Computed values

HSE06 hybrid DFT gives BaInSb [Pnma] a calculated band-gap energy (incl. SOC) of 0.00 eV. HSE06 hybrid DFT gives La3SbS2 [Immm] a calculated band-gap energy (incl. SOC) of 0.00 eV. r2SCAN meta-GGA gives Mg₈Au₂Ga₃ [Cmmm, no. 65] a calculated band-gap energy (incl. SOC) of 0.00 eV. r2SCAN meta-GGA predicts that La6PtAu5 [Immm] has a calculated band-gap energy (incl. SOC) of 0.00 eV. HSE06 hybrid DFT predicts that Sc₄GeTe₄ [C2/m, no. 12] has a calculated band-gap energy (incl. SOC) of 0.00 eV. r2SCAN meta-GGA predicts that Ag₂Au₈Ge [P4/mmm, no. 123] has a calculated band-gap energy (incl. SOC) of 0.00 eV. r²SCAN+rVV10 predicts that LaY₂ScTe₄ [P2/m, no. 10] has a calculated band-gap energy (incl. SOC) of 0.00 eV. r²SCAN+rVV10 gives SbTe2 [P-3m1] a calculated band-gap energy (incl. SOC) of 0.00 eV. r2SCAN meta-GGA gives LiRhZnSn [F4̄3m, no. 216] a calculated band-gap energy (incl. SOC) of 0.00 eV. HSE06 hybrid DFT gives K4CaU3S12 [Im-3m] a calculated band-gap energy (incl. SOC) of 0.82 eV. HSE06 hybrid DFT predicts that SrAl₂B₂₈ [P1, no. 1] has a calculated band-gap energy (incl. SOC) of 1.43 eV. r²SCAN+rVV10 gives TiTa₂Se₄S₂ [P3m1, no. 156] a calculated band-gap energy (incl. SOC) of 0.00 eV. r2SCAN meta-GGA gives Hf₄Zn [I4/mmm, no. 139] a calculated band-gap energy (incl. SOC) of 0.00 eV. r²SCAN+rVV10 gives TlCu2HgBr6 [R-3] a calculated band-gap energy (incl. SOC) of 0.00 eV. r2SCAN meta-GGA predicts that Ba3Sr2Al5Sn [P-6m2] has a calculated band-gap energy (incl. SOC) of 0.00 eV. r2SCAN meta-GGA gives Ti₈NiBi₂ [C2/m, no. 12] a calculated band-gap energy (incl. SOC) of 0.00 eV.